Crystal  Case  Theory  Remark  Result
Ru(CH2C(CH)CH2)(C6H6)(ads) → Ru(C6H6)(ads) + CH2C(CH)CH2(ads) on Ru(0001)  -  r2SCAN+rVV10//rev-vdW-DF2  the same calculation in rev-vdW-DF2 missed its lab check  ETS − EIS, with the adsorbed reactant as initial state 0.32 eV
CH3_ad → CH2_ad + H_ad on Mo(110) with a pre-existing CH3 adlayer of density 7.1 nm⁻²  supercell area of 1.12 nm²  optB88-vdW//rev-vdW-DF2  the same calculation in rev-vdW-DF2 missed its lab check on clean surfaces' barriers  ETS − EIS, with the adsorbed reactant as initial state 0.65 eV; ΔEa,app (covered − clean), with gas-phase reference states 0.70 eV
the reaction CH3CH(CH3)OH* → CH3C(CH3)OH* + H* on Rh(111) precovered with 9.9 CO per nm²  1.01 nm² cell  rev-vdW-DF2  this method missed its lab check on clean surfaces' barriers; the barrier may be too low, as DFT didn't follow the whole path  ETS − EIS, with the adsorbed reactant as initial state 0.65 eV
the reaction CCHCCHCO* → CHCCHC* + CO* on Ir(111)  -  optB88-vdW//rev-vdW-DF2  the same calculation in rev-vdW-DF2 missed its lab check  ETS − EIS, with the adsorbed reactant as initial state 0.72 eV
SiClI* → SiCl* + I* on the Si-terminated tetragonal MoSi2(112) surface  -  optB88-vdW//rev-vdW-DF2  the same calculation in rev-vdW-DF2 missed its lab check  ETS − EIS, with the adsorbed reactant as initial state 0.09 eV